Calculated properties

As₈S₉ in R3̄m / DFT-PBE (remark: doubtful: it includes the strain energy of another functional's geometry) / formation enthalpy: -0.15 eV atom⁻¹